Computed values

## CsRbAs2O4 (Pmc2_1, #26)
DFT-r2SCAN results
mean distance from Cs to its 8 nearest neighbours: 3.150 Å